At the r2SCAN meta-GGA level, Au₂SbTe (R3̄m, No. 166) shows an absorption cross section per particle volume (C_abs/V) for a small sphere immersed in water, 400 to 700 nm of 12 μm²/μm³ and an absorption cross section per particle volume (C_abs/V) for a small sphere immersed in water, 700 to 1350 nm of 2.0 μm²/μm³.
According to r2SCAN meta-GGA, Zn₁₆Y₂Si (R3m, No. 160) has an absorption cross section per particle volume (C_abs/V) for a small sphere immersed in water, 400 to 700 nm of 8.0 μm²/μm³ and an absorption cross section per particle volume (C_abs/V) for a small sphere immersed in water, 700 to 1350 nm of 4.0 μm²/μm³.
At the r2SCAN meta-GGA level, PdRh₄Ca₂As₃ (P4̄m2, No. 115) shows an absorption cross section per particle volume (C_abs/V) for a small sphere immersed in water, 400 to 700 nm of 19 μm²/μm³ and an absorption cross section per particle volume (C_abs/V) for a small sphere immersed in water, 700 to 1350 nm of 5.4 μm²/μm³.
At the r2SCAN meta-GGA level, Cu₂RuSc₃ (P4/mmm, No. 123) shows an absorption cross section per particle volume (C_abs/V) for a small sphere immersed in water, 400 to 700 nm of 21 μm²/μm³ and an absorption cross section per particle volume (C_abs/V) for a small sphere immersed in water, 700 to 1350 nm of 7.9 μm²/μm³.
At the r2SCAN meta-GGA level, In₂NbZr₃ (Cmmm, No. 65) shows an absorption cross section per particle volume (C_abs/V) for a small sphere immersed in water, 400 to 700 nm of 11 μm²/μm³ and an absorption cross section per particle volume (C_abs/V) for a small sphere immersed in water, 700 to 1350 nm of 4.0 μm²/μm³.
According to r2SCAN meta-GGA, Pd₃Y₂Ge₄ (Cmce, No. 64) has an absorption cross section per particle volume (C_abs/V) for a small sphere immersed in water, 400 to 700 nm of 18 μm²/μm³ and an absorption cross section per particle volume (C_abs/V) for a small sphere immersed in water, 700 to 1350 nm of 4.9 μm²/μm³.
At the r2SCAN meta-GGA level, ZnCo₂Ta₂Ti₅ (P4/mbm, No. 127) shows an absorption cross section per particle volume (C_abs/V) for a small sphere immersed in water, 400 to 700 nm of 11 μm²/μm³ and an absorption cross section per particle volume (C_abs/V) for a small sphere immersed in water, 700 to 1350 nm of 4.2 μm²/μm³.
According to r2SCAN meta-GGA, GaZn₂La₃ (P4/mmm, No. 123) has an absorption cross section per particle volume (C_abs/V) for a small sphere immersed in water, 400 to 700 nm of 18 μm²/μm³ and an absorption cross section per particle volume (C_abs/V) for a small sphere immersed in water, 700 to 1350 nm of 4.3 μm²/μm³.